Q: What does ωB97M-V/SMD//B3LYP-D4 give for the second TS in the aqueous Al-P bond-breaking reaction between HF and the Al(OH)2(H2O)-PH2 cluster model of AlP (3 further explicit waters, etchant at 1 mol/L, a path on which the metal first binds the new group; at this point: H transfer)?
A: The Al-P WBO (bond to leaving group) is 0.67, the IAO-derived charge of the aluminum center is 1.43 e and the leaving P atom charge (IAO) is -0.11 e.

Q: What does ωB97M-V/SMD//B3LYP-D4 give for the initial intermediate in aqueous-phase Al–P bond breaking by H3PO4 in the AlCl2(H2O)–PH2 cluster model of AlP (3 further explicit waters, etchant at 1 mol/L, a path on which the metal first binds the new group; at this point: with the bond whole and no new group other than water on the metal)?
A: The Al-P WBO (bond to leaving group) is 0.48, the IAO-derived charge of the aluminum center is 1.10 e and the leaving P atom charge (IAO) is 0.24 e.